Calculated properties

Au2 Cu1 Ni1 Sn2 (space group Immm), [001] axis strained uniaxially by +0.75%
functional: DFT (r2SCAN)
lowest optical phonon at the zone centre (negative if imaginary): 51.23 cm⁻¹